DFT results

* Ba4SrAl6 (No. 187): r²SCAN Ba-5d N(EF) per eV per Ba atom 0.62, Sr-4d N(EF) per eV per Sr atom 0.84, Al-3p N(EF) per eV per Al atom 0.74